DFT results

r²SCAN+rVV10 run on a free-standing (100) film of 4 cation layers cut from polar orthorhombic (Pca21) HfO2, polar axis c, in-plane lattice relaxed, with areas as cut, bare (remark: not checked against measurements; the film left that phase as it relaxed, and what it became depends on the search) finished: average bond distance in metal layer 1 counting inward from the surface (mean of top and bottom) = 2.060 Å, average bond distance in metal layer 2 counting inward from the surface (mean of top and bottom) = 2.110 Å
r²SCAN+rVV10 run on unsupported 6-cation-layer Hf0.5Zr0.5O2 (010) slab cleaved from the monoclinic P21/c phase, Hf/Zr alternating plane by plane, after adsorption of 4 H2O per side per 27 Å² cell (remark: not checked against measurements; some molecules are loosely bound and turn easily; sensitive to the arrangement of H) finished: mean bond length in cation plane 1 from the higher-E_vac surface = 2.137 Å, mean bond length in cation plane 2 from the higher-E_vac surface = 2.135 Å, mean bond length in cation plane 3 from the higher-E_vac surface = 2.134 Å, mean bond length in cation plane 4 from the higher-E_vac surface = 2.134 Å, mean bond length in cation plane 5 from the higher-E_vac surface = 2.135 Å, mean bond length in cation plane 6 from the higher-E_vac surface = 2.129 Å
r²SCAN+rVV10 run on unsupported orthorhombic TiO2(001) film (α-PbO2 type, Pbcn, 3 cation layers), indices in the a, b, c = 4.5, 5.5, 4.9 Å setting, adsorbate-free (remark: not checked against measurements) finished: average bond distance in metal layer 1 counting inward from the surface (mean of top and bottom) = 1.886 Å, average bond distance in metal layer 2 counting inward from the surface (mean of top and bottom) = 1.942 Å
r²SCAN+rVV10 run on a free-standing (111) film of 5 cation layers cut from polar orthorhombic (Pca21) ZrO2, polar axis c, with 3 H2O taken up on each face and 1 × (H⁺ taken off on the positive face and H⁺ added on the negative face) per 46 Å² cell (remark: not checked against measurements) finished: bond length averaged over cation layer 1 counting inward from the face toward which the polarization points = 2.160 Å, bond length averaged over cation layer 2 counting inward from the face toward which the polarization points = 2.154 Å, bond length averaged over cation layer 3 counting inward from the face toward which the polarization points = 2.149 Å, bond length averaged over cation layer 4 counting inward from the face toward which the polarization points = 2.147 Å, bond length averaged over cation layer 5 counting inward from the face toward which the polarization points = 2.147 Å